First-principles data

At the r2SCAN+rVV10 level, a Sr3P4(110) [Fdd2]/barium tungstate (001) [I41/a] stack shows an interface separation energy of 0.761 J m-2, a shortest interatomic distance across the interface of 2.49 Å and an interfacial dipole energy of 0.221 eV.

At the r2SCAN+rVV10 level, Pm-3m YB6(110) on I-43d Bi4Si3O12(110) (remark: this method failed a lab check: work of separation) shows an interface separation energy of 1.59 J m-2.

According to r2SCAN+rVV10, stannite-type HgCu2SiTe4 has a mass density of 6.53 g/cc, an E_hull (compound itself excluded from the hull) of 0 meV per atom and a cohesive energy per atom of 3.11 eV atom⁻¹. In the lab, it shows a density of 6.5416 g/cm³ (tetragonal, calculated from X-ray cell).

According to r2SCAN+rVV10 with HSE06 band edges, the scandium vanadate (101) [I41/amd]/gallium arsenide (110) [F-43m] heterointerface has an Ev(ScVO4) - Ev(GaAs) of -3.59 eV and an Ec(ScVO4) - Ec(GaAs) of -0.752 eV.

According to HSE06 + SOC, an In0.9375Al0.0625As0.875Sb0.125/In0.375Al0.625As0.6875Sb0.3125 heterostructure, pseudomorphic on GaSb(001) has an Ec(In0.375Al0.625As0.6875Sb0.3125) - Ec(In0.9375Al0.0625As0.875Sb0.125) of 0.786 eV, an Ev(In0.9375Al0.0625As0.875Sb0.125) - Ev(In0.375Al0.625As0.6875Sb0.3125) of 0.0403 eV, a calculated Eg(In0.9375Al0.0625As0.875Sb0.125) of 0.250 eV and a calculated Eg(In0.375Al0.625As0.6875Sb0.3125) of 1.08 eV.

At the r2SCAN+rVV10 level, a cesium hexachloroplatinate (111) [Fm-3m]/lead fluoride (111) [Fm-3m] stack shows an interface separation energy of 0.301 J m-2, a shortest interatomic distance across the interface of 2.81 Å and an interfacial dipole energy of -0.446 eV.

At the r2SCAN+rVV10 with HSE06 band edges level, P-3m1 Pr2O2S(0001) on R-3m CuInO2(01-12) (remark: 4f levels left out) shows an Ev(Pr2O2S) - Ev(CuInO2) of -0.702 eV and an Ec(Pr2O2S) - Ec(CuInO2) of 1.49 eV.

At the r2SCAN+rVV10 with HSE06 band edges level, Fd-3m Si(111) on P-6m2 InSe(0001), fit 2 shows an Ev(Si) - Ev(InSe) of -0.460 eV and an Ec(Si) - Ec(InSe) of -0.445 eV.